DFT results

Pca2₁ Hf$_{0.5}$Zr$_{0.5}$O$_{2}$ with 6.25% Ge on the cation sites, (111) layer strained biaxially by +2%, random alloy modelled by a single Hf$_{15}$Zr$_{15}$Ge$_{2}$O$_{64}$ SQS, no domain walls, long axis as 1 and polarization direction as 3, fluorite taken as the nonpolar reference; r2SCAN (remark: not checked against measurements); elastic constant C44: 75 GPa; elastic constant C55: -68 GPa; elastic constant C66: 77 GPa